Calculated properties

1. BaMgIn3 in I4mm, tetragonal, neutral In monovacancy (V_In) (5-fold site), 25-atom cell, chemical potentials of the pure elements: AM05 (remark: doubtful: it includes the strain energy of another functional's geometry) E_f 1.4 eV
2. ordered In0.6Al0.4P0.2Sb0.8(010) surface in Cm, monoclinic, 4.4 Å thick film: GGA-PBEsol surface energy γ 0.4 J/m2
3. Co2PdNi in I-4m2, (100) surface, 3.6 Å film: r²SCAN workfunction 4.8 eV
4. ordered NbWS2.5Se1.5 in Pm, monoclinic: GFN1-xTB (tight binding) DOS within ~0.4 eV of EF 0.759 states/eV per atom
5. CaNiCN in P4/nmm, (100) surface, 10.3 Å film: GGA-PBEsol surface energy γ 1.6 J/m2
6. CoNiPtCu4 in C2/c, monoclinic: EAM (force field) cell volume per atom 12 Å^3/atom
7. MgPd2Ga in Fm-3m, (110) surface, 4.4 Å film: r²SCAN surface energy γ 1.1 J/m2
8. NbPt6Ni2(100) surface in C2/m, monoclinic, 5.5 Å thick film: HSE DOS within ~0.2 eV of EF 0.511 states/eV per atom
9. Ba2Au6Tl3In3 in Pm, monoclinic: HSE DOS within ~0.4 eV of EF 0.323 states/eV per atom, ΔH_mix relative to BaAu3In3 (Pmmn) and BaAu3Tl3 (Pmmn) 0.924 meV/atom
10. Tl2TiCl2Br4(110) surface in C2/m, monoclinic, 11.5 Å thick film: r2SCAN+rVV10+SOC calculated E_gap 1.9 eV
11. HgZn2SeTe2 in P3m1, trigonal, Cd on the Zn site (Cd_Zn) (site 2 of 4), site fraction 1/12: r2SCAN+D3(BJ)-ATM calculated E_LUMO − E_HOMO 0.062 eV
12. Rb2CaZn2Se4(010) surface in C2/m, monoclinic, 6.2 Å thick film: r2SCAN+rVV10 electron affinity χ 2.7 eV
13. WRh8 in I4/mmm, tetragonal: r²SCAN cell volume per atom 14 Å^3/atom
14. InGa5TeSe5, 2D form: HSE calculated widest band gap in the vicinity of the Fermi level 2.572 eV, calculated E_LUMO − E_HOMO 2.572 eV
15. Mn3SnGe2 in P6/mmm: AM05 DOS within ~0.4 eV of EF 0.616 states/eV per atom, spin polarization near the Fermi level -12.30 %, max. atomic spin moment ms 2.101 Bohr magnetons
16. Fe13Co3 in P4/mmm, tetragonal, neutral Fe monovacancy (V_Fe) (site 4 of 4), 32-atom cell, Co-rich growth conditions: GGA-PBEsol E_f 2.5 eV
17. SnPt2O6 in C2/m, sheet, 2 layers: rVV10 cleavage energy 0.5 J/m2
18. Sc4CSe3 in I4/mmm: GGA-PBEsol θD from elastic constants 443.0 K
19. Sr3Lu4O9 in R32, rhombohedral: BEEF-vdW (remark: doubtful: it includes the strain energy of another functional's geometry) heat of formation -3.3 eV atom⁻¹
20. In2AlAs3(100) surface in C2, monoclinic, 6.3 Å thick film: HSE electron affinity χ 4.5 eV
21. La3Al3Ga in Imm2: r²SCAN cell volume per atom 28 Å^3/atom
22. InSeO3F(001) surface in P-1, triclinic, 13.1 Å thick film: HSE VBM depth below vacuum 7.9 eV
23. Ca2MgPt4Si3 in P-4m2, tetragonal, neutral Si monovacancy (V_Si) (5-fold site), simulation box of 30 atoms: r²SCAN DOS within ~0.4 eV of EF 0.469 states/eV per atom
24. Ir2RhCo3 in P3m1, (11-20) surface, 6.6 Å film: vdW-DF-C09 net magnetization 0.9 μB/atom
25. Ga3N2P(010) surface in Cmc21, orthorhombic, 8.8 Å thick film: HISS VBM depth below vacuum 6.3 eV
26. ordered Zr1.5Ti2.5CoAg3 in I4mm, tetragonal: MACE-MPA-0 (machine-learned potential) transverse sound velocity vt of the polycrystalline aggregate 1.969 km/s, θD from elastic constants 255.6 K
27. Sc2Ag2SnS6(010) surface in C2/m, monoclinic, 11.2 Å thick film: HSE electron affinity χ 4.1 eV
28. GaBN2(11-20) surface in P3m1, trigonal, 7.2 Å thick film: GW (G0W0 from r2SCAN) calculated E_gap 4.0 eV
29. ordered AlP0.25Sb0.75 in R3m, rhombohedral, neutral Sb monovacancy (V_Sb) (site 3 of 3), 32-atom cell, chemical potentials of the pure elements: HSE (remark: doubtful: it includes the strain energy of another functional's geometry) E_f 4.0 eV
30. β-PtO2 in Pnnm, (001) surface, 4.7 Å film: r²SCAN average nearest-neighbor distance ⟨dNN⟩ 1.945 Å, height difference between the highest and lowest nuclei in the film 3.201 Å, closest atom–atom distance 1.929 Å
31. Mg3Y2Au4 in P-3m1, (10-10) surface, 12.3 Å film: MS0 (remark: doubtful: the cell's symmetry or starting geometry may have kept it from a lower structure) workfunction 3.3 eV
32. Cu2Al(001) surface in Cmcm, orthorhombic, 4.2 Å thick film: WC DOS within ~0.2 eV of EF 0.485 states/eV per atom